Computed values

Neutral V_Ni (5-fold site) in Ga₄Ni₃Y₂Zn (P4̄m2) (30-atom cell) was studied in r²SCAN, where its mean radial displacement of the defect's first coordination shell (positive outward) equals -0.063 Å and its greatest distance moved by any host atom equals 0.113 Å.
Within PBEsol, neutral V_W (site 1 of 3) in C₃Mo₂W₄ (Cm) (27-atom cell) is found to have a density of states within about 0.4 eV of the Fermi energy of 0.504 states/eV per atom.
Within vdW-DF, P_O (next to 2 Al) in tristrontium aluminate (I4/mmm) (1 in 24) is found to have a cell spin magnetic moment of 1 Bohr magnetons and a max. atomic spin moment m_s of 0.534 Bohr magnetons.
Neutral V_O (site 2 of 6) in CrIn₂MnO₆ (P1) (30-atom cell) was studied in r²SCAN, where its cell spin magnetic moment equals 21 Bohr magnetons and its max. atomic spin moment m_s equals 3.905 Bohr magnetons.
Within HSE06, FePd8 (I4/mmm) is found to have a max. atomic spin moment m_s of 3.844 Bohr magnetons.
Neutral V_Al (next to 6 Al, 2 Ru and 4 W) in Al₄CuRuW₂ (Pmm2) (32-atom cell) was studied in r2SCAN+SOC, where its density of states within about 0.4 eV of the Fermi energy equals 0.471 states/eV per atom.
Neutral Hᵢ in Br₆K₂Ru (C2/m) (36-atom cell) was studied in r²SCAN, where its greatest distance moved by any host atom equals 0.438 Å.
The (001) surface of AuZn (P213) (7.5 Å film) was studied in vdW-DF3-opt1 (remark: doubtful: it includes the strain energy of another functional's geometry), where its specific surface energy equals 0.98 J/m².
Within r²SCAN, the (001) surface of TlCO2H (Pnna) (8.7 Å film) is found to have a specific surface energy of 0.27 J/m².
Within PBEsol+D3, ordered MgSiP₁.₅As₀.₅ (C2) (remark: doubtful: it includes the strain energy of another functional's geometry) is found to have an enthalpy of formation of -0.40 eV per atom.
Within PET-MAD-S 1.6 (machine-learned potential), Cl₅CsRbTl (Imm2) is found to have a volume per atom of 35.3 Å³ per atom.
Within HSE06, CoGa₈Tb₂ (P4/mmm) (remark: not the ground state) is found to have a density of states within about 0.4 eV of the Fermi energy of 0.281 states/eV per atom, a spin polarization around the Fermi energy of -1.62 % and a max. atomic spin moment m_s of 6.079 Bohr magnetons.
Within PBEsol, Cd substituting for Zn in Zn3Ga5 (R-3m) (1 in 12) is found to have a substitution energy E_sub of 0.15 eV.
Ge substituting for Sn in BaAu2Sn (P63/mmc) (1 in 8) was studied in BEEF-vdW, where its density of states within about 0.4 eV of the Fermi energy equals 0.492 states/eV per atom.
Within SevenNet-l3i5 (machine-learned potential), Zn_Cu in Cu₄InTb (F4̄3m) (1 in 16) is found to have a substitution energy E_sub of -0.02 eV.
Neutral Rh_Pd in In₂Pd₂RhSnY₃ (Cm) (27-atom cell) was studied in HSE06, where its density of states within about 0.4 eV of the Fermi energy equals 0.524 states/eV per atom.
Mo substituting for Ru in B2 VRu (Pm-3m) (1 in 16) was studied in PBEsol, where its density of states within about 0.4 eV of the Fermi energy equals 1.377 states/eV per atom.
ordered WSSe₀.₅Te₀.₅ (Cm) was studied in GLLB-SC (remark: doubtful), where its electron effective mass equals 0.51 mₑ.
Neutral Ag_Au in Ag₂Au₃Sr (P6/mmm) (36-atom cell) was studied in r2SCAN+SOC, where its density of states within about 0.4 eV of the Fermi energy equals 0.372 states/eV per atom.
Within SevenNet-l3i5 (machine-learned potential), Lu_Hf in C₃HfSi₂ (Imm2) (1 in 9) is found to have a substitution energy E_sub of 0.50 eV.
Within LDA, the (110) surface of FeGaAl (I4mm) (10.7 Å film) is found to have a max. atomic spin moment m_s of 1.513 Bohr magnetons.
The (001) surface of TaPt2 (Cmcm) (7.1 Å film) was studied in PET-MAD-S 1.6 (machine-learned potential), where its specific surface energy equals 1.88 J/m².
Within PBEsol, LaPt₂TiZn (I4̄m2) is found to have a calculated band gap E_g of 0.00 eV.
F₆NiPb (R3̄) was studied in r2SCAN+rVV10, where its total magnetic moment per atom equals 0.25 μB/atom.